Simulation summary

strontium lanthanum tantalum oxide Sr₂LaTa₃O₁₁ in No. 71 | DFT (r2SCAN) | electron occupation of the 2p subshell per oxygen atom 5.0 | normalized first moment of the occupied O 2p projected density of states about the VBM -2.15 eV
iron zirconium tantalum oxide FeZrTaO₆ in No. 102 | r2SCAN+U | in-plane (ab) electron effective mass 17 m_e | electron effective mass along the c axis 7.3 m_e
La-Au-Zn compound La₃Au₂Zn₄ in No. 12 | DFT (r2SCAN) | Re(ε) at 633 nm -10 | imaginary part of the dielectric function at 633 nm 13
yttrium aluminum selenide YAlSe₃ in No. 36 | hybrid DFT (HSE06) | calculated energy band gap 2.68 eV
Mn4In4Se5S5 in Cm | r2SCAN+rVV10 | convex hull distance ΔE_hull 46 meV atom⁻¹ | cohesive energy of the solid 3.79 eV atom⁻¹ | D_calc 4.82 g/cm³
Ti-Ir-Pd compound TiIrPd in No. 63 | DFT (r2SCAN) | ρλ figure of merit along the worst transport axis 12.9 ×10⁻¹⁶ Ω m²
Hg2SeS in P3m1 | r2SCAN+rVV10 | K0 56 GPa
strontium yttrium fluoride Sr₄Y₃F₁₇ in No. 1 | hybrid DFT (HSE06) | calculated energy band gap 8.76 eV